{"compound": "HfSi2", "space_group": "Cmcm", "system": "free-standing 0.97 nm thick (010) film, 6 atomic layers, both faces Si-terminated and cut 2.10 Å above the next Hf layer, 300 K, current along [100]", "method": "RPBE on rescaled r2SCAN geometries", "remark": "not checked against measurements", "width-normalized ballistic conductance at ΔE_F = -0.2 eV [G₀/nm]": 11.3, "width-normalized ballistic conductance at ΔE_F = -0.1 eV [G₀/nm]": 11.5, "width-normalized ballistic conductance at ΔE_F = +0.1 eV [G₀/nm]": 10.5, "width-normalized ballistic conductance at ΔE_F = +0.2 eV [G₀/nm]": 9.50}
{"compound": "reaction Ru(C6H6)(tmm)* → Ru(CH2C(CH)CH2)(C6H6)* + H* on Ru(0001) precovered with 10.1 H per nm²", "system": "1.59 nm² cell, tmm: trimethylenemethane", "method": "rev-vdW-DF2", "remark": "this method missed its lab check on clean surfaces' barriers; the search may have missed a lower arrangement of the layer", "transition-state energy relative to the adsorbed reactant [eV]": 0.61, "change in apparent activation energy relative to the clean surface, both measured from the gas phase [eV]": 0.23}
{"compound": "baddeleyite-type HfO2", "system": "vanadium-for-Hf substitution, charge -1, spin 1, about C1 symmetry, nucleus: O with 1 V at 2.02 Å and 2 Hf at 2.02 to 2.10 Å, 2.02 Å from the atom with the most spin", "method": "hybrid DFT (HSE06)", "¹⁷O A-tensor eigenvalue of smallest magnitude [MHz]": -1.14, "intermediate-magnitude principal value of the ¹⁷O hyperfine tensor [MHz]": 1.44, "largest-magnitude principal value of the ¹⁷O hyperfine tensor [MHz]": 3.28, "core-polarisation term of the isotropic ¹⁷O HFCC [MHz]": -0.10}
{"compound": "InGaZnO4", "space_group": "P2/m, monoclinic", "system": "Li_Zn–F_i, with its cations ordered, net spin 3 μB at charge +1 and 2 μB at charge 0, in a metastable form at charge 0", "method": "HSE06 + one-dimensional multiphonon theory", "remark": "the same atoms are lower as another defect; from an extrapolated curve; other routes probably dominate; such values missed their lab check badly, and real capture can be far faster", "direct multiphonon electron capture cross-section at room temperature, charge state +1 [cm²]": 1.1e-19, "direct multiphonon electron capture cross-section at 150 K, charge state +1 [cm²]": 6e-21, "direct multiphonon electron capture cross-section at 450 K, charge state +1 [cm²]": 8e-19, "C_n (300 K, direct multiphonon capture, defect charge q = +1 before capture) [cm³/s]": 2.6e-12, "thermal activation energy of σ_n near 300 K, electron capture at q = +1 [eV]": 0.13}
{"compound": "polar orthorhombic (Pca21) Hf0.5Zr0.5O2 with Lu on 6.25% of the cation sites and compensating vacancies on 1.56% of the O sites", "system": "clamped to the polar phase's (001) plane at 0% biaxial strain, in its own lowest orientation, one quasi-random Hf15Zr15Lu2O63 cell", "method": "r2SCAN+rVV10", "effective coordination number of O": 3.4, "mean bond distance of O to its bonded neighbours [Å]": 2.139}
{"compound": "bare TiN(100)", "system": "one impact of a neutral 25 eV O atom, incident along the normal, aimed at a point 0.1 Å from the highest Ti atom, on a line that passes 0.10 Å from Ti 0.2 Å below the top and 0.10 Å from N 2.2 Å below the top, slab at 0 K, at the moment of the greatest force on the projectile", "method": "PBEsol on r2SCAN geometries", "remark": "not checked against measurements; the pseudopotentials make the closest collision's repulsion too high; one trajectory, not a mean", "potential energy U, with U = 0 for the slab at rest and the projectile infinitely far away [eV]": 19.60}
{"compound": "Ti(N(CH3)2)2Cl2 adsorbed on Al-terminated Al3Ti(110) precovered with 7.1 CH3 per nm²", "system": "1.4 nm² cell", "method": "optB88-vdW//rev-vdW-DF2", "remark": "the same calculation in rev-vdW-DF2 missed its lab check on clean surfaces; an adsorbed state may be short-lived; the layer has a lower arrangement that the search missed; the layer is metastable", "ΔE_ads (negative for stable adsorption) [eV]": -0.66}
{"compound": "Ge(111), with one H on each top Ge atom", "system": "etch step (*Ge)SiCl3 + Cl(g) → *Ge• + SiCl4(g) (Cl• breaking the last Si-Ge back bond, from the Si side), 1.25 nm² cell", "method": "rev-vdW-DF2//r2SCAN+rVV10", "remark": "r2SCAN+rVV10 missed its lab check on barriers; its electronic state is in doubt; no saddle was found; semilocal DFT tends to lower or remove radicals' barriers", "overall energy barrier, desorption included (largest energy rise from any state to any later state) [eV]": 0.26}